Simulation summary

According to PBEsol on rescaled r²SCAN geometries, an isolated 0.92 nm thick (111) slab of aluminium (Al) [Fm3̄m] (4 monolayers) has a density of states at the Fermi level of 0.493 states/(eV atom). According to RPBE on rescaled r²SCAN geometries, a free-standing 1.06 nm thick (110) film of IrAl [Pm-3m] (5 atomic layers, with 7.9 N atoms/nm² adsorbed in an ordered layer on the top face) has a density of states at the Fermi level (per atom of the conductor) of 0.343 states/(eV atom). According to DFT (r2SCAN), an isolated 2.2 nm thick (111) slab of elemental rhodium (Rh) [Fm3̄m] (10 monolayers) (remark: magnetic here, unlike the bulk, perhaps spuriously; functionals differ widely on its moments) has a density of states at the Fermi level of 1.34 states/(eV atom). At the r²SCAN on PBEsol geometries level, randomly placed N vacancies in TiN [Fm-3m] (12.0 per 100 lattice sites, or 24% of the N sites) shows a density of states at the Fermi level of 0.47 states/(eV atom). At the DFT (r2SCAN) level, a freestanding [100]-oriented nanowire, 1.69 nm in diameter, of molybdenum (Mo) [Im3̄m] (45-atom repeat unit) shows a density of states at the Fermi level of 0.887 states/(eV atom). At the RPBE on rescaled PBEsol geometries level, a freestanding [110]-oriented nanowire, 0.74 nm in diameter, of platinum (Pt) [Fm3̄m] (8-atom repeat unit) (remark: functionals differ widely on its moments) shows a density of states at the Fermi level of 1.77 states/(eV atom). At the DFT (r2SCAN) level, an isolated 1.07 nm thick (0001) slab of elemental ruthenium (Ru) [P6₃/mmc] (5 layers of atoms, upper face decorated with ordered hydrogen adatoms at an areal density of 7.9 nm⁻²) shows a density of states at the Fermi level (per atom of the conductor) of 1.09 states/(eV atom). At the PBEsol on rescaled r²SCAN geometries level, an isolated 1.24 nm thick (111) slab of nickel disilicide (NiSi₂) [Fm3̄m] (12-atomic-layer slab, Si-terminated on both sides, unrelaxed spacing of 0.78 Å to the subsurface Ni layer) shows a density of states at the Fermi level of 0.357 states/(eV atom).